## zirconium tantalum carbide ZrTaC$_{2}$ (Pmmn, #59), (010) facet, 6.8 Å film
HSE results
remark: doubtful: it includes the strain energy of another functional's geometry
surface energy σ: 1.60 J m⁻²

## MgPd6Ag5 (Cmmm)
EAM (force field) results
remark: doubtful: it relaxed to a cell whose proportions differ from the given one's by over 8%
B$_{0}$: 129 GPa

## intermetallic YAl (Pm$\bar{3}$m, #221), (110) facet, 10.1 Å film
r2SCAN+rVV10 results
surface energy σ: 1.27 J m⁻²

## gold gallium sulfide AuGaS$_{2}$ (R$\bar{3}$m, #166), Br at the S position (BrS), 7.14% Br
GGA-PBEsol results
calculated maximum gap around the Fermi energy: 0.621 eV
calculated HOMO-LUMO gap: 0.000 eV

## intermetallic SrCaAg (I4mm, #107), (110) facet, 10.7 Å film
r²SCAN results
WF: 2.67 eV

## magnesium carbide MgC$_{2}$ (P4$_{2}$/mnm, #136), Ta at the Mg position (TaMg), 1 in 16
HSE results
substitution energy: 1.46 eV

## Al2PAs (Pmn21), (100) surface, 9.8 Å film
HSE results
average nearest-neighbor distance: 2.360 Å
slab thickness d between the centres of the outermost atoms: 8.418 Å
shortest interatomic distance: 2.289 Å

## intermetallic Ti$_{2}$Ru$_{3}$Ga (P4/mmm, #123), (110) facet, 8.6 Å film
GGA-PBEsol results
electronic DOS in a window of about ±0.2 eV centered on the Fermi energy: 0.744 states/eV per atom

## Sc$_{2}$MnFeCGe$_{2}$ (Cm, #8)
GGA-PBEsol results
lowest Γ-point phonon frequency excluding acoustic modes (imaginary reported as negative): 131.7 cm⁻¹

## L12 VCo$_{3}$, Au at the vanadium position (Au$_{V}$), 1 in 8
rMS-RPBEl results
substitution energy: 3.08 eV

## ZnGeN$_{2}$ (R3m, #160), neutral N vacancy (VN) (next to 3 Ge and 1 Zn), 28-atom cell, from the pure elements
GGA-PBEsol results
defect formation energy: 2.58 eV

## potassium barium antimonide KBaSb (F$\bar{4}$3m, #216), Te at the Sb position (TeSb), 1 in 8
r²SCAN results
remark: doubtful
substitution energy: -0.63 eV